PbCuPr (P6_3/mmc, No. 194)
functional: r2SCAN
chroma (C*ab): 6

F-43m CuI(110) on Pn-3m Cu2O(110)
functional: r2SCAN+rVV10
dipole potential step across the interface: 0.82 eV

MgSn2O3 (Pnma), holes
functional: r2SCAN with spin–orbit coupling
Seebeck coefficient at 300 K and a carrier concentration of 1e+21 cm⁻³: 24 μV K⁻¹

C4N4S4Cl2PF6 (C2/c, No. 15)
functional: r2SCAN+rVV10
minimum C–N interatomic distance: 1.30 angstrom
nearest-neighbour N–N distance: 1.32 angstrom
minimum N–S interatomic distance: 1.61 angstrom
minimum P–F interatomic distance: 1.61 angstrom
minimum C–Cl interatomic distance: 1.70 angstrom
minimum C–S interatomic distance: 1.73 angstrom

MoFeIr2 (I4/mmm)
functional: r2SCAN
principal component of the electric field gradient at the iridium site: 4.47 ×10²¹ V/m²
EFG asymmetry parameter η at the Ir site: 0.00
magnitude of e²qQ/h at the Ir site: 88.2 MHz
highest Ir NQR frequency: 44.1 MHz

Zr5Ti4Ir4 (I4/m)
functional: r2SCAN
magnitude of e²qQ/h at the Ir site: 326 MHz
highest Ir NQR frequency: 169 MHz

GaN–amorphous Sr0.9Si0.1O1.1 interface
functional: r2SCAN
remark: a learned potential made the glass
dielectric film density: 4.240 g/cm^3
gate dielectric optical permittivity ε_opt: 3.188

Bi2OS2 (P4/nmm), F on O's site, in the growth that favours it most
functional: r2SCAN+rVV10 with HSE06 band edges
remark: further charges may be stable
charge-state 0 formation energy (EF at the VB maximum): 0.25 eV

AuPd2Y5 (I4/mcm, No. 140)
functional: r2SCAN
principal component of the electric field gradient at the gold site: 5.43 ×10²¹ V/m²
EFG asymmetry parameter η at the Au site: 0.00

LaNiIrO6 (P312), Ni 2p core level, reference: NiAl, in space group 221
functional: r2SCAN
binding energy relative to the valence band maximum: 853.51 eV
XPS binding energy shift: 0.71 eV
final-state contribution to the core-level shift: -0.01 eV

Al6AuCa (P4/mmm, No. 123)
functional: r2SCAN
number of interstitial electrons per formula unit: 0.57

Y4C7 (P21/c), holes
functional: r2SCAN with spin–orbit coupling
remark: The undoped crystal's own electrons and holes change the coefficient by 10 μV/K or more up to 10¹⁹ per cm³ at 300 K, up to 10²⁰ at 600 K and up to 10²⁰ at 900 K, and the second set's often at heavier doping and lower temperature too. Those values, of which some even have their sign reversed, hang on the gap, and on giving electrons and holes the same relaxation time. r2SCAN usually makes a gap too narrow. HSE06 gives these bands a gap of 0.33 eV
peak τ-scaled power factor σS²/τ at 300 K: 7.1 ×10¹⁰ W/(m K² s)
peak τ-scaled power factor σS²/τ at 600 K: 20 ×10¹⁰ W/(m K² s)
peak τ-scaled power factor σS²/τ at 900 K: 32 ×10¹⁰ W/(m K² s)

AuCuTl2Cl6 (I4/mmm, No. 139), 197Au Mössbauer effect
functional: r2SCAN+rVV10
quadrupole splitting ΔEQ of Au: -0.20 mm/s
principal component of the electric field gradient at the gold site: -1.92 ×10²¹ V/m²
EFG asymmetry parameter η at the Au site: 0.00

CuAlSe2 (101) covered by ZnSnP2 (101), lattice match 2
functional: HSE06
remark: this method missed its lab check
valence band offset (ZnSnP2 relative to CuAlSe2): 0.25 eV
conduction band offset (ZnSnP2 relative to CuAlSe2): -0.33 eV

Rb2Eu2BiSb (P4mm)
functional: r2SCAN with spin–orbit coupling
magnetocrystalline anisotropy constant: 0.18 MJ/m³
magnetocrystalline anisotropy (MCA): 0.15 meV per magnetic atom

Cu2BaO2 (I4_1/amd, No. 141), lanthanum substitutional on barium, in the growth that favours it most
functional: r2SCAN with HSE06 band edges
remark: further charges may be stable
charge-state +1 formation energy (EF at the VB maximum): 0.04 eV
charge-state 0 formation energy (EF at the VB maximum): 2.60 eV
charge-state -1 formation energy (EF at the VB maximum): 5.83 eV